{"compound": "C_3≡C• centre near the SiO2/diamond(111) interface", "system": "0.9 Å into the diamond from interface 2", "method": "HSE", "remark": "one site in one model; this method failed its lab check on Si and SiC", "transition level above valence band of diamond (+1/0) [eV]": 0.00, "transition level above valence band of diamond (0/-1) [eV]": 3.20}